Cu (Fm-3m), cleavage through a sheet of Ge on Cu sites in the (100) plane, 3.92 Ge per nm² or 1 per 4 primitive cells of the plane, neutral cell, cut between atomic planes 1.79 Å apart
functional: r²SCAN
tensile stress across the cleavage plane when rigidly opened by 0.25 Å: 16.6 GPa
tensile stress across the cleavage plane when rigidly opened by 0.45 Å: 20.5 GPa
tensile stress across the cleavage plane when rigidly opened by 0.53 Å: 20.8 GPa
tensile stress across the cleavage plane when rigidly opened by 0.65 Å: 20.3 GPa
tensile stress across the cleavage plane when rigidly opened by 0.9 Å: 17.6 GPa
tensile stress across the cleavage plane when rigidly opened by 1.4 Å: 10.6 GPa